crystal & case & method & remark & lattice parameter (armchair) [Å] & zigzag-direction cell parameter [Å] & thickness t between the top and bottom planes of atoms [Å] & armchair component of the polar cation displacement [Å] & in-plane dipole moment per unit area (2D polarization) [pC/m] & ΔV (vacuum above minus vacuum below) [V] \\
\hline
monolayer Pb2SeTe in the SnS structure, Pb and Se on top, Pb and Te at the bottom & structure relaxed starting from a polar configuration & r²SCAN+rVV10 & not checked against measurements & 4.557 & 4.486 & 3.03 & 0.167 & 123 & 0.138 \\